Simulation summary

gas-phase reaction Sc(OtBu)3 → Sc(OtBu)2 + OtBu | a collision-limit estimate on CCSD(T)//PBE0-D3(BJ) (remark: not checked against measurements) | log10 of the upper-bound first-order rate constant (s⁻¹) in the high-pressure limit at 200 °C -36.4 | log10 of the upper-bound first-order rate constant (s⁻¹) in the high-pressure limit at 300 °C -26.7 | log10 of the upper-bound first-order rate constant (s⁻¹) in the high-pressure limit at 400 °C -19.9
the gas-phase reaction Ti(iPr)(OMe)3 → Ti(OMe)3 + iPr | a collision-limit estimate on r2SCAN-D4//PBE0-D3(BJ) (remark: not checked against measurements) | log10 of the upper-bound first-order rate constant (s⁻¹) in the high-pressure limit at 200 °C -1.4 | log10 of the upper-bound first-order rate constant (s⁻¹) in the high-pressure limit at 300 °C 2.6 | log10 of the upper-bound first-order rate constant (s⁻¹) in the high-pressure limit at 400 °C 5.4
gas-phase reaction BBr3(py) → BBr3 + pyridine, py: pyridine | a collision-limit estimate on r2SCAN-D4//PBE0-D3(BJ) (remark: not checked against measurements) | log10 of the upper-bound first-order rate constant (s⁻¹) in the high-pressure limit at 200 °C 5.9 | log10 of the upper-bound first-order rate constant (s⁻¹) in the high-pressure limit at 300 °C 8.1 | log10 of the upper-bound first-order rate constant (s⁻¹) in the high-pressure limit at 400 °C 9.7
gas-phase reaction TeHMe → TeH + Me | a collision-limit estimate on r2SCAN-D4//PBE0-D3(BJ) (remark: not checked against measurements; spin-orbit coupling is treated only roughly) | log10 of the upper-bound first-order rate constant (s⁻¹) in the high-pressure limit at 200 °C -5.5 | log10 of the upper-bound first-order rate constant (s⁻¹) in the high-pressure limit at 300 °C -1.6 | log10 of the upper-bound first-order rate constant (s⁻¹) in the high-pressure limit at 400 °C 1.1
gas-phase reaction RhI → Rh + I | a collision-limit estimate on CCSD(T)//PBE0-D3(BJ) (remark: not checked against measurements; spin-orbit coupling is treated only roughly; a ground state's spin is unsure; the program warned about an electronic state) | log10 of the upper-bound first-order rate constant (s⁻¹) in the high-pressure limit at 200 °C -18.2 | log10 of the upper-bound first-order rate constant (s⁻¹) in the high-pressure limit at 300 °C -12.5 | log10 of the upper-bound first-order rate constant (s⁻¹) in the high-pressure limit at 400 °C -8.5
gas-phase reaction SiF3(hfac) → SiF3 + hfac, hfac: hexafluoroacetylacetonato | a collision-limit estimate on ωB97M-V//PBE0-D3(BJ) (remark: not checked against measurements) | log10 of the upper-bound first-order rate constant (s⁻¹) in the high-pressure limit at 200 °C -29.6 | log10 of the upper-bound first-order rate constant (s⁻¹) in the high-pressure limit at 300 °C -20.8 | log10 of the upper-bound first-order rate constant (s⁻¹) in the high-pressure limit at 400 °C -14.6
the gas-phase reaction HfCl(OH)3 → Hf(OH)3 + Cl | a collision-limit estimate on CCSD(T)//PBE0-D3(BJ) (remark: not checked against measurements) | log10 of the upper-bound first-order rate constant (s⁻¹) in the high-pressure limit at 200 °C -40.2 | log10 of the upper-bound first-order rate constant (s⁻¹) in the high-pressure limit at 300 °C -30.4 | log10 of the upper-bound first-order rate constant (s⁻¹) in the high-pressure limit at 400 °C -23.5
gas-phase reaction Si(OMe)3(OAc) → Si(OMe)3 + OAc | a collision-limit estimate on PBE0-D3(BJ) (remark: not checked against measurements) | log10 of the upper-bound first-order rate constant (s⁻¹) in the high-pressure limit at 200 °C -34.9 | log10 of the upper-bound first-order rate constant (s⁻¹) in the high-pressure limit at 300 °C -25.3 | log10 of the upper-bound first-order rate constant (s⁻¹) in the high-pressure limit at 400 °C -18.6
gas-phase reaction AlCl2(OMe) → AlCl2 + OMe | a collision-limit estimate on r2SCAN-D4//PBE0-D3(BJ) (remark: not checked against measurements) | log10 of the upper-bound first-order rate constant (s⁻¹) in the high-pressure limit at 200 °C -30.0 | log10 of the upper-bound first-order rate constant (s⁻¹) in the high-pressure limit at 300 °C -21.6 | log10 of the upper-bound first-order rate constant (s⁻¹) in the high-pressure limit at 400 °C -15.6
gas-phase reaction Mo(OtBu)5 → Mo(OtBu)4 + OtBu | a collision-limit estimate on ωB97M-V//PBE0-D3(BJ) (remark: not checked against measurements; a ground state's spin is unsure) | log10 of the upper-bound first-order rate constant (s⁻¹) in the high-pressure limit at 200 °C -8.2 | log10 of the upper-bound first-order rate constant (s⁻¹) in the high-pressure limit at 300 °C -3.3 | log10 of the upper-bound first-order rate constant (s⁻¹) in the high-pressure limit at 400 °C 0.2
gas-phase reaction Fe(CO)4(PEt3) → Fe(CO)4 + PEt3 | a collision-limit estimate on r2SCAN-D4//PBE0-D3(BJ) (remark: not checked against measurements; a ground state's spin is unsure) | log10 of the upper-bound first-order rate constant (s⁻¹) in the high-pressure limit at 200 °C -4.4 | log10 of the upper-bound first-order rate constant (s⁻¹) in the high-pressure limit at 300 °C 0.1 | log10 of the upper-bound first-order rate constant (s⁻¹) in the high-pressure limit at 400 °C 3.3
the gas-phase reaction SiCpMe3 → SiMe3 + Cp | a collision-limit estimate on r2SCAN-D4//PBE0-D3(BJ) (remark: not checked against measurements) | log10 of the upper-bound first-order rate constant (s⁻¹) in the high-pressure limit at 200 °C -12.7 | log10 of the upper-bound first-order rate constant (s⁻¹) in the high-pressure limit at 300 °C -7.0 | log10 of the upper-bound first-order rate constant (s⁻¹) in the high-pressure limit at 400 °C -3.1
gas-phase reaction TaF5(NH2Me) → TaF5 + MeNH2 | a collision-limit estimate on PBE0-D3(BJ) (remark: not checked against measurements) | log10 of the upper-bound first-order rate constant (s⁻¹) in the high-pressure limit at 200 °C 2.9 | log10 of the upper-bound first-order rate constant (s⁻¹) in the high-pressure limit at 300 °C 5.5 | log10 of the upper-bound first-order rate constant (s⁻¹) in the high-pressure limit at 400 °C 7.3
gas-phase reaction SiH3(NEt2) → SiH2(NEt2) + H | a collision-limit estimate on ωB97M(2)//PBE0-D3(BJ) (remark: not checked against measurements) | log10 of the upper-bound first-order rate constant (s⁻¹) in the high-pressure limit at 200 °C -24.4 | log10 of the upper-bound first-order rate constant (s⁻¹) in the high-pressure limit at 300 °C -17.2 | log10 of the upper-bound first-order rate constant (s⁻¹) in the high-pressure limit at 400 °C -12.1
the gas-phase reaction Al(NMe2)2 → Al(NMe2) + NMe2 | a collision-limit estimate on r2SCAN-D4//PBE0-D3(BJ) (remark: not checked against measurements) | log10 of the upper-bound first-order rate constant (s⁻¹) in the high-pressure limit at 200 °C -3.6 | log10 of the upper-bound first-order rate constant (s⁻¹) in the high-pressure limit at 300 °C 0.3 | log10 of the upper-bound first-order rate constant (s⁻¹) in the high-pressure limit at 400 °C 3.0
gas-phase reaction Ru(hfac)2(CO)2 → Ru(hfac)2(CO) + CO, hfac: hexafluoroacetylacetonato | a collision-limit estimate on PBE0-D3(BJ) (remark: not checked against measurements) | log10 of the upper-bound first-order rate constant (s⁻¹) in the high-pressure limit at 200 °C -1.7 | log10 of the upper-bound first-order rate constant (s⁻¹) in the high-pressure limit at 300 °C 1.7 | log10 of the upper-bound first-order rate constant (s⁻¹) in the high-pressure limit at 400 °C 4.1